First-principles data

monoclinic hafnium dioxide, complex of hafnium-site lanthanum and the oxygen vacancy, global-minimum configuration found for each charge state by DD-r²SCAN (remark: not checked against measurements) => trap level Et − Ev (0/-1) 5.14 eV, pressure coefficient of the (0/-1) transition level relative to the valence band maximum 16 meV/GPa, shift per unit pressure of the (0/-1) trap depth measured from the conduction band edge, EC − ET -8 meV/GPa
H_i at the Si3N4/GaN interface for both polarities of GaN, a-Si3N4 on Ga-face GaN(0001), interface 1, 1.0 Å into the a-Si3N4, 1 N neighbours for q = +1, 1 Si for q = -1 by HSE06 (remark: one site in one model; shallow levels aren't counted; the defect moves or rebonds away from this site) => energetically favoured charge state with EF at the top of the GaN valence band 1 e, most stable defect charge when the Fermi energy is at the bottom of the GaN conduction band -1 e
In-terminated InAs(001) capped with HfO2, O atom (bonded to 1 Si at 1.68 Å and 2 Hf at 2.15 to 2.40 Å; bonded to the added Si; 1.3 Å into the amorphous HfO2 from the interface) at an In dangling bond (backed by two As and one O) with Si in place of the In (charge +1; spin moment 1 μB; 0.1 Å into the InAs from the interface) in a stack by r²SCAN ΔSCF on HSE06 geometries (remark: atoms' shifts narrowly missed their lab check; one small model of the interface; the mean of any spin-split line) => defect-induced shift in the O 1s binding energy of the same atom 1.35 eV
fluorinated w-ZnO(10-10), 11.9 F nm⁻², Ta atom (in Cl4Ta; bonded to 4 Cl, and to O and F of the surface) of reacted TaCl5 (split into Cl4Ta (on F, O and Zn) and Cl (on Zn)), adsorbed at a surface density of 0.75 × 10¹⁴ per cm² by PBEsol ΔSCF on r²SCAN+rVV10 geometries (remark: not checked against measurements; the surface is metastable, as it has a lower form; other products may be lower; less sure, as electrons probably drifted into a level that the hole pulls down; functionals disagree widely; less sure for a transition metal in a compound) => XPS chemical shift of Ta 4f7/2 vs. Ta bonded to 5 Cl in TaCl5(g) -0.20 eV
a single Zr adatom at a close-packed step of Ir(100) by transition-state theory on PBEsol with r²SCAN+rVV10's prefactor (remark: the same calculation in r2SCAN+rVV10 missed its lab check on barriers) => hop-over (roll-over) step-descent rate per path at 25 °C 1.4e-18 s⁻¹, hop-over (roll-over) step-descent rate per path at 100 °C 1.7e-12 s⁻¹, hop-over (roll-over) step-descent rate per path at 250 °C 1.4e-05 s⁻¹, hop-over (roll-over) step-descent rate per path at 400 °C 0.10 s⁻¹
a-InGaZnO4 (6.9 OH/nm²), band of the In-O stretch of O bonded to two Ga and In (mixed with the Ga-O stretch of O bonded to two Ga and In; skeletal bend at Ga bonded to five O; one mode per cell) at the reacting site before the step O-GaMe2* + H2O → O-GaMe(OH)* + CH4 (earlier: GaMe3 binds at O-H and loses Me as CH4), cell area 1.2 nm² by r²SCAN+rVV10 (remark: not checked against measurements; one small patch, and a learned potential made the glass) => infrared intensity per cell for polarization perpendicular to the surface 110 km/mol
GaAs (gallium monoarsenide) (F-43m), substitutional Ni on the Ga site at the As-core 90° Shockley partial, Burgers vector 1/6⟨112⟩, line along ⟨110⟩, glide plane (111), core structure: glide set, with the double-period reconstruction, one defect per 16.0 Å of line by r2SCAN (remark: this method missed its lab check in Si; includes the potential of a charged line, which depends on the cell) => binding energy to the dislocation (positive = attractive) at a Fermi level 0.2 eV above the VBM 0.77 eV, binding energy to the dislocation (positive = attractive) at a Fermi level 0.82 eV above the VBM 1.24 eV
AlN (aluminium nitride), complex of aluminum-site yttrium and aluminum-site zirconium, global-minimum configuration found for each charge state by DD-r²SCAN (remark: not checked against measurements) => trap level Et − Ev (+1/0) 4.87 eV, pressure coefficient of the (+1/0) transition level relative to the valence band maximum 7 meV/GPa, shift per unit pressure of the (+1/0) trap depth measured from the conduction band edge, EC − ET 37 meV/GPa
isolated neutral Lu–Hg diatomic system, head-on impact, CM-frame energies, lowest electronic state obtained by scalar-relativistic Hartree-Fock (remark: not checked against measurements) => r_min at 1000 eV 0.769 Å, r_min at 3000 eV 0.583 Å
PtS2-supported PtSSe layer (Se-Pt-S upward) in AbC AcB registry, atomic planes listed from the bottom, A/B/C for anions, layers strained to share one in-plane unit cell by optB86b-vdW (remark: not checked against measurements) => E_VBM − E_vac (top side) -6.244 eV, vacuum-aligned CBM (top-side vacuum reference) -5.284 eV
amorphous phase of In-Ga-Zn-O with 5:1:6 cation stoichiometry, 12 non-hydroxyl O atoms (those within 4 Å of the defect) at interstitial H (charge +1; as a hydroxyl; nearest metals Zn at 2.4 Å, Ga at 2.6 Å, Zn at 2.6 Å, Zn at 2.7 Å and In at 2.8 Å) by r2SCAN (remark: not checked against measurements; a learned potential made the glass; without the cell's charged background, about 0.2 eV higher per unit of positive charge) => mean O 1s binding energy shift in the initial-state approximation, relative to the same atoms without the defect 0.10 eV
diamond cubic Si (Fd-3m), S on Si's site next to interstitial F, charge 0, spin 1/2, about Cs symmetry, nucleus: Si with 1 S at 2.31 Å and 3 Si at 2.33 to 2.36 Å, 3.96 Å from the atom with the most spin by DD-PBE0 on HSE06 geometries (remark: probably depends on the cell's size; sensitive to the k-mesh) => local spin population from Voronoi analysis 0.056 electrons
GeAsSe (Pnna), boron interstitial by HSE06 (remark: a lower state may be missing; the guest may have taken a host atom's site; a charge may not be stable; this method missed its lab check) => trap level Et − Ev (+3/+1) 0.12 eV, trap level Et − Ev (+1/0) 1.31 eV, trap depth Ec − Et (+1/0) 0.98 eV
amorphous gallium zinc oxide with an atomic Ga:Zn ratio of 1:1, Zn atom (bonded to 4 O; 2.64 Å from the defect) at an O vacancy with one H 2.2 Å away (charge -1; as H on metal; the missing O was bonded to 2 Ga and 2 Zn; the metals nearest to the vacant site are Ga at 1.4 Å, Ga at 1.6 Å, Zn at 2.1 Å, Zn at 2.6 Å and Zn at 2.7 Å) by r2SCAN (remark: not checked against measurements; a learned potential made the glass; metals trap two of the electrons; without the cell's charged background, about 0.2 eV higher per unit of positive charge; with the core hole its sign may differ) => initial-state Zn 1s core-level binding energy shift relative to the Zn average in the defect-free film 0.45 eV, change in the atom's initial-state Zn 1s binding energy on introducing the defect 0.09 eV
gas-phase proton-transfer reaction Ti(CH3O)I3 + CH3OH → Ti(CH3O)2I2 + HI by PBE0-D3(BJ)//ωB97X-D3(BJ) (remark: the same calculation in ωB97M-V missed its lab check on transition metals' reaction enthalpies) => ΔHr(T = 298 K) -6.3 kJ/mol
gaseous BMe(OH)2, name: dihydroxy(methyl)borane by G0W0@ωB97X-D3(BJ)//ωB97X-D3(BJ) => binding energy of occupied level 7, counted from the highest, with levels of like energy grouped 15.4 eV, binding energy of occupied level 8, counted from the highest, with levels of like energy grouped 18.4 eV, binding energy of occupied level 9, counted from the highest, with levels of like energy grouped 19.3 eV
AlH2(dmap) adsorbed on Al-terminated Ni2Al3(10-11), dmap: 1-dimethylamino-2-propoxide by r²SCAN+rVV10//rev-vdW-DF2 (remark: the same calculation in rev-vdW-DF2 missed its lab check on binding energies) => ΔG_ads (harmonic approximation, 200 °C, 10 Pa) -1.40 eV, ΔG_ads (harmonic approximation, 300 °C, 10 Pa) -1.10 eV, ΔG_ads (harmonic approximation, 400 °C, 10 Pa) -0.80 eV
the gas-phase oxidative addition WCp2 + SiH2Cl2 → W(SiH2Cl)Cp2Cl by ωB97X-D3(BJ) => product Si-Cl distance for the bond that was broken 2.88 Å, MBO(Si···Cl) for the cleaved bond in the product 0.12, W–Si internuclear separation for the product's new bond 2.50 Å, MBO of the newly formed W–Si bond in the product 0.85, W–Cl internuclear separation for the product's new bond 2.46 Å, MBO of the newly formed W–Cl bond in the product 0.80
Al(C2H5)I2 on Al/Cu-terminated θ-CuAl2(101) by detailed balance with unit sticking on r²SCAN+rVV10//rev-vdW-DF2 (remark: the same calculation in rev-vdW-DF2 missed its lab check on binding energies; some starts fell apart, so it may be short-lived) => log10 of the thermal desorption rate constant k_des in s⁻¹ at 200 °C -4.0, log10 of the thermal desorption rate constant k_des in s⁻¹ at 300 °C -0.3, log10 of the thermal desorption rate constant k_des in s⁻¹ at 400 °C 2.3
amorphous In-Zn oxide (In:Zn = 5:1), In atom (bonded to 7 O; 3.62 Å from the defect) at interstitial H (charge +1; as a hydroxyl; nearest metals In at 2.7 Å, Zn at 2.7 Å, In at 2.8 Å, In at 2.9 Å and In at 3.2 Å) by HSE06 on r²SCAN geometries (remark: such values missed their lab check, which had only other elements; a learned potential made the glass; includes a lasting rearrangement of the glass; the sign means little, as η is near 1) => indium-115 quadrupolar coupling C_Q 169 MHz
amorphous indium zinc oxide with an atomic In:Zn ratio of 2:1, O atom (bonded to 3 In and 1 Zn; 3.63 Å from the defect) at an O vacancy (charge +2; the missing O was bonded to 2 In and 2 Zn; nearest metals Zn at 2.1 Å, In at 2.4 Å, Zn at 2.5 Å, In at 2.7 Å and In at 3.2 Å) by HSE06 on r²SCAN geometries (remark: such values missed their lab check; a learned potential made the glass) => ¹⁷O quadrupole coupling C_Q (eQV_zz/h) -1.83 MHz
parallel-plate capacitor of wurtzite-type Al0.75Y0.25N(0001) with both Mo(110) plates grounded, 8 cation layers, ordered zigzag-chain alloy, bcc Mo electrodes lattice-matched to the film, monodomain by LDA on r²SCAN+rVV10 geometries (remark: not checked against measurements; the electrode is strained by up to 5.1%; an interface reacted) => E⊥ in the film (normal to the film plane, negative if opposing P) 3.7 MV/cm
Nb_Ti defect 5.1 Å beneath the Si/Ti-terminated (210) surface of TiSi, unit-cell axes b < c < a by BEEF-vdW on rescaled rev-vdW-DF2 geometries (remark: the same calculation in rev-vdW-DF2 missed its lab check on pure metals) => substitution energy E_sub (Nb on the Ti site, elemental solid reference states) 0.21 eV
tetragonal Hf0.5Zr0.5O2:Al,W (P42/nmc, 12.5% Al and 6.25% W relative to all cations), stress-free, Hf13Zr13Al4W2O64 SQS supercell, one configuration by r²SCAN+rVV10 (remark: this method missed its lab check; the tetragonal cell is distorted, and is tetragonal only on average) => energy referenced to the polar Pca21 structure -49.6 meV per formula unit
elementary step RuH2(PF3)4* → RuH(PF3)4* + H* at the Al/Ru-terminated (110) surface of RuAl by RPBE//rev-vdW-DF2 (remark: a pose with a barely broken bond is lower; an earlier saddle may be higher; further bonds break past the saddle; the reactant is unbound in this method, so this means little) => activation barrier relative to the adsorbed reactant 0.15 eV
rutile TiO2 with 3 P for Ti and 1 Li for Ti in 16 formula units, lowest arrangement found, stress-free, space group P1, the ideal rutile cell's axes a ≤ b by r²SCAN+rVV10 (remark: not checked against measurements; the rutile cell can't hold a distortion that may lower it; undoped rutile TiO2 comes out much too soft; includes local shifts around the defects) => mean Ti polar displacement along the a axis 0.018 Å, site-averaged Ti polar displacement δb 0.059 Å, average polar displacement of Ti along c 0.047 Å
the reaction Co(iPr-amd)2* → Co(CH3CH(CH3)NC(CH2)NCH(CH3)CH3)(iPr-amd)* + H* on Si-terminated CoSi2(111) precovered with 6.1 H per nm², 1.49 nm² cell, iPr-amd: N,N'-diisopropylacetamidinate by rev-vdW-DF2 (remark: this method missed its lab check on clean surfaces' barriers) => activation barrier relative to the adsorbed reactant 0.85 eV
amorphous In-Zn oxide (In:Zn = 1:2), O atom (bonded to 2 In and 2 Zn at 1.90 to 2.18 Å), defect-free, quenched sample 7 by r2SCAN (remark: such values missed their lab check; a learned potential made the glass) => ¹⁷O quadrupole coupling C_Q (eQV_zz/h) 1.53 MHz, electric field gradient asymmetry parameter 0.70
unpassivated β-Si3N4 (10-10) surface, etch step SF6(g) → F (on 1 Si) + SF5 (near the surface, with no covalent bond to it), with the surface's N-Si and N-Si parted (SF6 breaking its S-F bond), 1.32 nm² surface cell by RPBE//r²SCAN+rVV10 (remark: not checked against measurements) => reactant adsorption energy (negative if bound) 0.15 eV, product energy minus the sum of the isolated reactant energies -2.47 eV
initially bare Mo(110), then modified (added Br: 7.2 per nm²), recoil ejection of Br from the surface, kick along the outward normal to the Br atom, which has 3 Br-Mo bonds to the surface and is outermost, 0.84 nm² cell at 0 K, one trajectory after a recoil of 3.983 eV by r²SCAN molecular dynamics (remark: the fragment may still share charge with the slab where its flight was stopped) => upward displacement of the Br atom at 17.1 fs 0.52 Å, upward displacement of the Br atom at 37.1 fs 1.05 Å, upward displacement of the Br atom at 60.4 fs 1.58 Å, upward displacement of the Br atom at 82.91 fs 2.02 Å, upward displacement of the Br atom at 114.22 fs 2.55 Å, upward displacement of the Br atom at 149.69 fs 3.07 Å
Ru(0001) without adsorbates, one impact of a neutral 25 eV Cl atom, normal incidence, impact line 0.77 Å from a top Ru atom and 1.30 Å from another Ru atom 2.0 Å below the top, slab at 0 K, at peak force on the projectile by r2SCAN (remark: not checked against measurements; one trajectory, not a mean) => potential energy change ΔE_pot from the resting slab and far-off projectile 12.87 eV
tetragonal strontium titanium oxide (I4/mcm), titanium-site technetium, charge +2, spin 1/2, about C1 symmetry, nucleus: Ti with 6 O at 1.89 to 2.01 Å, 3.94 Å from the atom with the most spin by r²SCAN on HSE06 geometries (remark: hardly checked against measurements for such a metal; some of the distortion may be the host's own; in a test radical the isotropic part was over 25% off the all-electron value) => isotropic HFCC of titanium-47 0.94 MHz, ⁴⁷Ti anisotropic hyperfine coupling b (A∥ = a + 2b) 0.15 MHz